In experiments on Nb (Im-3m), the mean surface energy is 2.1 J/m² (high temperature, printed temperature unit doubtful). When the (110) surface of Nb (Im-3m) (4.6 Å film) is calculated with EAM (force field), the surface energy σ is 2.0 J/m^2.